Compound  Method  Remark  Grain boundary energy [J/m²]
the Σ21 (4-21)[11-2] symmetric tilt grain boundary in fcc Cu  RPBE  the same calculation in r2SCAN missed its lab check  0.710